HSE06 on r2SCAN geometries predicts that an O atom (bonded to 3 Ga; 2.68 Å from the defect) at an O vacancy holding one H (charge -1; as H on metal; the missing O was bonded to 1 In, 1 Ga and 2 Zn; nearest metals Ga at 1.9 Å, Zn at 2.0 Å, In at 2.2 Å, Zn at 2.7 Å and Ga at 3.5 Å) in low-density amorphous InGaZnO4 (5.53 g/cm³) (remark: such values missed their lab check; a learned potential made the glass; it may ionize in a larger cell; metals trap two of the electrons, and in HSE06 such forms are almost never as stable as charge +1) has a ¹⁷O quadrupolar coupling constant C_Q of 5.35 MHz.